First-principles data

r²SCAN+rVV10 gives a surface O atom (bonded to 3 In, and to Cl of the adsorbate; 0.1 Å above the adsorbate-free surface's top heavy atom) beside reacted Cl2 (split into Cl (on O) and Cl (on In)) on clean In2O3(111) (bixbyite, space group Ia-3) (coverage 0.56 per nm²) (remark: other products may be lower) a minimum bond distance r_min(O–In) of 2.31 Å, a d_max(O–In) of 2.36 Å and an O(surface)-Cl(adsorbate) bond distance of 1.70 Å.